{"formula": "C6H6BIO2", "sg": "P-1, triclinic", "xc": "r2SCAN+D3(BJ)", "E_f [eV/atom]": -0.5}
{"formula": "Pd7Al", "sg": "P-1, triclinic", "xc": "DFT-PBEsol", "min. optical phonon freq. at Γ (imag. as negative) [cm⁻¹]": 92.29}